According to rev-vdW-DF2, RhCl(CO) on Rh(211) with 5.6 preadsorbed CO per nm² (A = 1.07 nm²) (remark: this method missed its lab check on clean surfaces; an adsorbed state may be short-lived) has a formation energy w.r.t. Rh(s) + CH₄(g) + H₂O(g) + HCl(g) + H₂(g) of 0.10 eV and a change in adsorption energy relative to the clean surface (positive = weaker binding) of 0.54 eV.
At the RPBE//rev-vdW-DF2 level, CHOH* on Ir(111) at an acac precoverage of 1.9 nm⁻² (1.61 nm² cell, acac: acetylacetonate) (remark: the same calculation in rev-vdW-DF2 missed its lab check on clean surfaces) shows a formation energy (gas-phase references: CH₄, H₂O, H₂) of 1.79 eV.